Computed values

| crystal | system | theory | remark | Gibbs energy change under standard-state conditions at 25 °C [kJ mol⁻¹] |
|---|---|---|---|---|
| aqueous conversion of [Ti(NH3)(H2O)6]⁴⁺ (capped trigonal prismatic, singlet) to [Ti(NH3)(H2O)7]⁴⁺ (square antiprismatic, singlet) | stoichiometry completed with H₂O(l) | r2SCAN-D4/SMD//B3LYP-D4 with no outer waters | not checked against measurements | 2.6 |